Relaxed structures from a DFT study of the aqueous oxidation of the Al-As bond of Al(OH)2(H2O)-AsH2 (a cluster model of AlAs) by H2O2; 3 further explicit waters, multistep oxidation

They can include metastable forms and fragments. Learned potentials proposed many of the starting structures.

The reactants' complex (1 Al, 1 As, 14 H and 8 O atoms, singlet), relaxed in B3LYP-D4 in a continuum of water:
24
pbc="F F F"
O -0.077 -0.027 -2.156
Al 0.294 -1.222 -0.912
O -1.238 -1.49 -0.08
O 1.394 -0.325 0.287
As 1.532 -3.192 -1.689
O -1.615 2 -1.45
O -1.036 2.483 -0.221
O 1.688 2.207 -0.241
O -1.783 0.567 1.496
O 0.519 -0.224 2.755
H 0.642 0.263 -2.734
H -1.371 -2.351 0.341
H 1.123 -0.324 1.262
H 1.587 0.643 0.052
H 1.442 -3.901 -0.338
H 0.29 -3.897 -2.23
H -1 1.248 -1.721
H -1.359 1.822 0.458
H 0.72 2.404 -0.299
H 2.042 2.385 -1.126
H -1.692 -0.246 0.917
H -2.693 0.57 1.831
H 0.957 0.459 3.286
H -0.363 0.149 2.515

The products' complex (1 Al, 1 As, 14 H and 8 O atoms, singlet), relaxed in B3LYP-D4 in a continuum of water:
24
pbc="F F F"
O 0.681 1.077 -1.797
Al -0.575 -0.118 -1.525
O -1.83 -0.258 -2.728
O 0.26 -1.615 -1.129
As -2.855 -0.443 0.914
O 1.844 0.46 2.022
O -1.485 0.447 -0.043
O 2.989 0.978 -0.427
O -0.247 2.053 1.528
O 0.56 -1.945 1.537
H 0.417 1.992 -1.968
H -1.596 -0.629 -3.589
H -0.1 -2.432 -1.5
H 3.51 0.252 -0.799
H -2.462 -1.826 0.405
H -3.883 -0.258 -0.198
H 1.409 -0.419 1.905
H -1.012 1.105 0.583
H 2.153 1.004 -0.97
H 2.329 0.608 1.173
H 0.544 1.503 1.799
H -0.744 2.218 2.344
H -0.334 -1.9 1.909
H 0.427 -1.856 0.554

An intermediate (1 Al, 1 As, 14 H and 8 O atoms, singlet), relaxed in B3LYP-D4 in a continuum of water:
24
pbc="F F F"
O 1.68 -1.658 -0.294
Al 1.006 -0.073 -0.624
O -0.769 -0.45 -0.885
O -0.565 3.173 0.393
As 1.862 1.147 -2.565
O 1.082 1.042 0.796
O 0.442 0.366 1.927
O 0.43 -3.316 1.407
O -2.253 1.666 -1.097
O -1.906 -2.226 0.615
H 2.644 -1.742 -0.283
H -1.242 -1.151 -0.316
H -2.411 -2.884 0.112
H -0.925 3.435 1.254
H 3.215 1.434 -1.916
H 1.277 2.485 -2.119
H 0.074 2.44 0.588
H 1.207 0.129 2.479
H 0.663 -3.066 2.313
H 0.959 -2.707 0.821
H -1.7 2.306 -0.574
H -2.27 2.016 -2.001
H -1.389 0.346 -1.002
H -1.112 -2.711 0.969

An intermediate (1 Al, 1 As, 14 H and 8 O atoms, singlet), relaxed in B3LYP-D4 in a continuum of water:
24
pbc="F F F"
O 0.535 -2.814 0.698
Al 0.052 -1.181 0.244
O 0.672 -0.48 -1.29
O -1.557 -1.877 -0.65
As -1.21 0.355 1.729
O 1.864 -0.379 1.013
O 2.921 -0.526 0.036
O 1.752 2.205 1.137
O 0.451 2.211 -1.245
O -3.075 0.173 -1.348
H 1.316 -2.888 1.262
H 0.372 -0.878 -2.119
H -2.18 -1.151 -0.955
H -2.09 -2.509 -0.14
H -0.245 0.382 2.911
H -2.074 -0.743 2.346
H 1.825 0.634 1.142
H 2.369 -0.506 -0.793
H 1.286 2.339 0.269
H 2.631 2.6 1.021
H -0.484 2.419 -1.102
H 0.484 1.218 -1.321
H -2.846 0.827 -0.665
H -2.769 0.57 -2.179

The products' complex (1 Al, 1 As, 14 H and 8 O atoms, singlet), relaxed in B3LYP-D4 in a continuum of water:
24
pbc="F F F"
O -0.107 0.378 2.013
Al -0.591 -0.502 0.575
O -2.25 -1.056 0.498
O 2.938 -1.064 -0.605
As -1.592 1.903 -1.563
O -0.355 0.726 -0.756
O 0.496 -1.848 0.275
O -2.666 -2.454 -1.814
O 1.826 2.241 1.794
O 2.07 1.521 -0.84
H 1.421 3.108 1.946
H -2.541 -1.961 -0.963
H 2.095 1.881 0.081
H 3.584 -1.227 0.1
H -2.48 0.772 -2.068
H -2.429 2.08 -0.299
H 2.072 -1.401 -0.25
H -0.083 -0.097 2.855
H -2.846 -3.366 -1.544
H 0.184 -2.537 -0.328
H 0.607 1.082 -0.861
H 1.091 1.582 1.928
H -2.951 -0.396 0.599
H 2.508 0.635 -0.773

A reactant or product on its own (1 Al, 1 As, 6 H and 4 O atoms, singlet), relaxed in B3LYP-D4 in a continuum of water:
12
pbc="F F F"
O 1.534 -1.128 -0.659
Al 0.345 0.149 -0.714
O -1.032 -0.552 -1.527
O 0.882 1.734 -1.215
O -0.193 0.566 1.014
As -1.114 -0.473 2.329
H 2.386 -0.935 -0.246
H -1.79 0.019 -1.705
H 0.126 1.398 1.401
H 1.386 1.807 -2.037
H -0.312 -1.73 2.01
H -2.218 -0.853 1.35

A reactant or product on its own (1 Al, 1 As, 6 H and 4 O atoms, singlet), relaxed in B3LYP-D4 in a continuum of water:
12
pbc="F F F"
O -1.806 1.702 -0.001
Al -0.409 0.668 0.024
O 0.868 1.537 0.823
O -0.76 -0.791 1.197
O -0.075 -0.158 -1.462
As 1.36 -1.18 -1.907
H -2.596 1.4 -0.468
H 1.744 1.132 0.843
H -0.982 -0.627 2.131
H -1.311 -1.534 0.895
H 2.465 -0.196 -1.489
H 1.502 -1.952 -0.586
